r²SCAN+rVV10 predicts that BaCuSb$_2$ (#63) has an occupation n_5p per Ba atom of 6.0, a barycentre of the filled part of the Ba 5p band referenced to the Fermi energy of -13.86 eV, an occupation n_3d per Cu atom of 9.8, a barycentre of the filled part of the Cu 3d band referenced to the Fermi energy of -3.20 eV, an occupation n_5s per Sb atom of 1.8 and a barycentre of the filled part of the Sb 5s band referenced to the Fermi energy of -9.42 eV.